Crystal, Symmetry, Functional, Conduction-band effective mass [mₑ]
ZnIn2SnP4, I-42m, "HSE06 with spin-orbit coupling where it matters, over all directions", 0.11